DFT results

InGaZnO$_4$ in non-crystalline form, reaction In-O + NH3 → In-NH2 + H-O of one molecule with one In-O bond, one In–O bond (2.12 Å, chosen for a low saddle-point energy), In under attack 6-fold coordinated by O, leaving O shared by 1 Zn and 2 In at 116° and 138° to the bond by r2SCAN+rVV10 (remark: barely checked against measurements; a learned potential made the glass; other bonds change too; probably about 0.2 eV too low, to judge by coupled cluster on molecules; the search is unsure in glasses with a metal) => energy of the transition state with respect to the separated reactants (free molecule and glass) 0.68 eV
β-Ga2O3 (C2/m), Li on Ga's site next to N on O's site, charge 0, spin 1/2, on the O site with 3 Ga at a mean 1.91 Å and the Ga site with 6 O at a mean 2.00 Å, about C1 symmetry, nucleus: Ga with 3 O at 1.80 to 1.85 Å and 1 N at 1.94 Å, 1.94 Å from the atom with the most spin by hybrid DFT (HSE06) => C$_Q$(⁶⁹Ga) -23.3 MHz, η$_{EFG}$ 0.84, net unpaired spin inside the atomic Voronoi polyhedron -0.001 electrons, net s-electron spin within the atom's projector augmented-wave sphere -0.005 electrons, site-projected net spin of p character (PAW sphere) -0.007 electrons, d-orbital spin population in the atom's PAW sphere 0.007 electrons
amorphous In-Ga-O with In:Ga = 3:1, O atom (bonded to 3 In and 1 Ga; 3.10 Å from the defect) at interstitial H (charge +1; as a hydroxyl; nearest metals In at 2.4 Å, In at 2.6 Å, In at 2.6 Å, In at 2.8 Å and In at 2.9 Å) by LAK on r2SCAN geometries (remark: such values missed their lab check; a learned potential made the glass) => ¹⁷O NMR quadrupolar coupling parameter C_Q 1.58 MHz
low quartz (silica), Sn-S pair (SnSi–SO), most stable geometry for each charge state by DFT (r2SCAN) (remark: not checked against measurements) => defect relaxation volume for q = 0 37.9 Å3, slope of the defect formation energy versus biaxial strain in the (001) plane (tensile positive) for charge state 0 -158 meV/%, dE_f/dε for uniaxial stress ∥ [100] (ε > 0 in tension, q = 0, min. over orientations) -110 meV/%, rate of change of the formation energy with uniaxial-stress tensile strain along [100], q = 0, highest value over orientations -10 meV/%
LaF$_3$ (0001), ligand transfer F* + BF2Cl → Cl* + BF3, which hands Cl to a top La atom (originally bonded to 9 F), lateral cell area of 1.33 nm² by r2SCAN+rVV10 (remark: this method missed its lab check on barriers; a higher saddle may lie on the way; a lower path may exist; a more strongly bound state lies off this path) => highest overall barrier between any state and a later state, with the desorption step counted 0.59 eV
GaN(10-10), with one F on each top Ga and one H on each top N, C atom (in C3H9Si; bonded to 3 H and Si; one of 3 alike) of reacted SiMe3Cl (split into C3H9FSi (with F from the slab, with no bond to the surface) and Cl (on Ga)), adsorbate coverage of 1.01 per nm² by HSE06 ΔSCF on r2SCAN+rVV10 geometries (remark: not checked against measurements; other products may be lower) => C 1s binding energy shift relative to C bonded to 3 H and one Si in gas-phase SiMe3Cl -0.21 eV
H at an interstitial site of a-InGaSnZnO (In:Ga:Sn:Zn = 2:1:1:2), site average, O bonded to 2×In + 1×Sn by DFT (r2SCAN) (remark: a learned potential made the glass; not checked against measurements) => ΔE$_{site}$ relative to the average oxygen site (charge +1) -0.23 eV
diamond-cubic germanium (Fd-3m), substitutional Pd atom (PdGe), at the measured lattice, charge 0, atom: Ge with 1 Pd at 2.38 Å and 3 Ge at 2.40 to 2.46 Å, 2.4 Å from the defect by r2SCAN ΔSCF (remark: such values missed their lab check; the ground state's spin is unsure; one k-point can split like atoms by about 0.3 eV) => Ge 2p XPS chemical shift relative to the defect-free host -0.70 eV, initial-state contribution to the Ge 2p core-level shift relative to the perfect crystal -0.61 eV, final-state relaxation contribution to the Ge 2p BE shift from the perfect-lattice value -0.09 eV
homogeneous gas-phase protolytic reaction between Al(CH$_3$)ClF and HF producing AlClF$_2$ and CH$_4$ by transition-state theory with Eckart tunneling on PW6B95-D3(BJ)//ωB97X-D3(BJ) (remark: the same calculation in ωB97M-V missed its lab check on rates; overstated, as the saddle lies below the reactants) => log₁₀ of the second-order rate constant (cm³ molecule⁻¹ s⁻¹) in the infinite-pressure limit at 100 °C -11.2, log₁₀ of the second-order rate constant (cm³ molecule⁻¹ s⁻¹) in the infinite-pressure limit at 200 °C -11.6, log₁₀ of the second-order rate constant (cm³ molecule⁻¹ s⁻¹) in the infinite-pressure limit at 300 °C -11.8, log₁₀ of the second-order rate constant (cm³ molecule⁻¹ s⁻¹) in the infinite-pressure limit at 400 °C -12.0
CH$_2$NH adsorbed on Al-terminated D023-ZrAl$_3$(110) by optB88-vdW//rev-vdW-DF2 (remark: the same calculation in rev-vdW-DF2 missed its lab check) => adsorption energy (negative values indicate binding) -1.84 eV, E$_f$ [CH$_4$(g)/NH$_3$(g)/H$_2$(g) reference] 0.51 eV
unmodified platinum (111), ordered monolayer of the amine C4H11N (R-NH2 → RNH2*, R = butyl), 4.28 molecules/nm², 2 per cell by rev-vdW-DF2 (remark: this kind of calculation missed its lab check) => monolayer thickness (top atom of the uncoated surface to top atom of the molecules, excluding H) 6.4 Å
Ti segregated at the Σ5 (210)[001] symmetric tilt grain boundary in bcc W, 1 solute atom per 0.90 nm² by DFT (PBEsol) (remark: only its sign in r2SCAN was checked against measurements) => effect of solute on work of separation, per solute atom, Rice-Wang (positive = cohesion-enhancing, negative = embrittling), ground-state solute site on either fracture surface -0.72 eV